First-principles data

| compound | space group | system | functional | result |
|---|---|---|---|---|
| rhombohedral LiBiTe2 | R3m | in the LiInTe2 lattice | DFT (PBEsol) | DOS at E_F 0.130 states/eV per atom |
| theta-TaN | - | (0001) in-plane biaxial strain of -1.2% | DFT (PBEsol) | DOS at E_F 0.032 states/eV per atom; strain energy per atom 8.157 meV atom⁻¹; average in-plane stress (tensile positive) -10.46 GPa |
| orthorhombic NiCu | Cmmm | - | rSCAN | DOS at E_F 0.743 states/eV per atom; average Fermi velocity 3.792 10⁵ m/s |
| orthorhombic MnWCoNi | Fmmm | (001) in-plane biaxial strain of -1.5% | r2SCAN meta-GGA | DOS at E_F 1.154 states/eV per atom; strain energy per atom 10.61 meV atom⁻¹; average in-plane stress (tensile positive) -9.614 GPa |